According to r2SCAN, a dilute Mg impurity in MnAl6 (space group Cmcm) (remark: it replaces Al) has a heat of solution at saturation of 0.50 eV and a change of volume of 7.7 Å³ per solute atom.
According to r2SCAN, a dilute P impurity in ScMnGe (space group P-62m) (remark: it replaces Ge) has a heat of solution at saturation of 0.36 eV and a change of volume of -6.2 Å³ per solute atom.